DFT results

formula	system	method	Hirshfeld spin population on the 2-dimethylaminoethoxo ligand
gaseous TiCl3(dmae)⁻	doublet, anion of: trichloro(2-dimethylaminoethoxo)titanium	ωB97X-D3(BJ)	0.02